Simulation summary

compound & symmetry & system & method & result & experimental value \\
\hline
Li$_{3}$In$_{3}$Mo$_{2}$O$_{12}$ & #146 & - & r2SCAN & heat of formation -2.03 eV atom⁻¹ & - \\
Ti$_{2}$CO & #166 & - & r2SCAN+rVV10 & atomic volume 9.9 Å³/atom & - \\
TiBe$_{2}$B$_{2}$ & #164 & - & r2SCAN with the coupling to phonons & γ (r2SCAN) 6.93 mJ/(mol K²) & - \\
LiMgCd2 & Fm-3m & - & r2SCAN & atomic volume 19.6 Å³/atom & - \\
LuMgCo$_{2}$B$_{8}$ & #38 & - & r2SCAN & atomic volume 8.8 Å³/atom & - \\
CuI & #12 & - & HSE06+D3 & theoretical E$_{g}$^dir 2.79 eV; crystallographic density D$_{x}$ 6.32 g/cm^3; formation energy with respect to competing phases 35 meV/atom & CuI (F-43m): band gap = 3.0 eV, density = 5.63 g/cm³ (298 K) \\
ThTaN3 & Pm-3m & - & r2SCAN & atomic volume 13.2 Å³/atom & - \\
LiLu$_{2}$S$_{3}$ & #71 & - & r2SCAN & crystallographic density D$_{x}$ 6.57 g/cm^3; formation energy with respect to competing phases 0 meV/atom; E$_{coh}$ per atom 5.28 eV atom⁻¹; total DOS at the Fermi energy 0.24 per eV per atom & - \\
tetragonal Ni4LaSrP4 & No. 129 & - & r2SCAN & crystallographic density D$_{x}$ 5.91 g/cm^3; formation energy with respect to competing phases 18 meV/atom; E$_{coh}$ per atom 4.75 eV atom⁻¹; total DOS at the Fermi energy 0.65 per eV per atom & - \\
LiLa$_{2}$SbO$_{6}$ & #148 & - & PBEsol & crystallographic density D$_{x}$ 6.70 g/cm^3 & - \\
Ag$_{2}$GeWO$_{6}$ & #146 & - & r2SCAN & atomic volume 12.7 Å³/atom & - \\
Ge4As3P5 & Cm & - & r2SCAN+rVV10 & average electron effective mass 0.44 m_e & - \\
KNa$_{2}$PO$_{4}$ & #11 & - & r2SCAN+rVV10 & heat of formation -2.41 eV atom⁻¹ & - \\
BiInO$_{4}$ & #65 & temperature: 300 & Boltzmann equation in PET-MAD, on a structure that the potential relaxed and DFT didn't & ratio of coherences' conductivity κ$_{C}$ to total lattice thermal conductivity at room temperature (Boltzmann equation, machine-learned force field) 1 %; four-phonon scattering rate normalized to the total rate for heat-carrying phonons at room temperature (BTE with MLP force constants) 9 %; phonon MFP at 50% of cumulative κ$_{L}$ at room temperature from the Boltzmann transport equation with an MLIP 44.6 nm & - \\
LaAgCdP$_{2}$ & #156 & - & r2SCAN & heat of formation -0.84 eV atom⁻¹ & - \\
LaOs & #194 & - & isotropic Eliashberg theory in PBEsol & superconducting T$_{c}$ within the isotropic approximation to Eliashberg theory 0.2 K & - \\
CsZnSb & P21/c & - & r2SCAN & net spin moment 0.00 μ_B/atom & - \\
UTc$_{3}$C & #221 & - & r2SCAN & ⟨ε$_{2}$^inter⟩ (λ = 800–2500 nm) 48.2; mean absorption cross section per unit volume of a small sphere in water at wavelengths from 700 to 1350 nm 3.0 μm² per μm³; mean absorption cross section per unit volume of a small sphere in water at wavelengths from 400 to 700 nm 8.8 μm² per μm³ & - \\
RbTaOCl$_{4}$ & #75 & - & r2SCAN+rVV10 & crystallographic density D$_{x}$ 3.83 g/cm^3; formation energy with respect to competing phases 35 meV/atom; E$_{coh}$ per atom 4.63 eV atom⁻¹ & - \\
Nb$_{5}$N$_{7}$ & #12 & - & r2SCAN & heat of formation -1.12 eV atom⁻¹ & - \\
ZrCu$_{2}$Hg & #225 & - & r2SCAN+rVV10 & heat of formation -0.18 eV atom⁻¹ & - \\
Cs$_{3}$Mn$_{2}$GeCl$_{9}$ & #38 & - & HSE06 & theoretical E$_{g}$^dir 2.68 eV & - \\
NbMoCo & #69 & - & r2SCAN & net spin moment 0.00 μ_B/atom & - \\
BaAl$_{2}$Si$_{2}$ & #63 & - & r2SCAN & hyperbolic window width ΔE 0.02 eV; chroma √(a*² + b*²) 4; L* value 77; a* 2; b* -4; smallest eigenvalue of the plasma frequency tensor 1.77 eV & - \\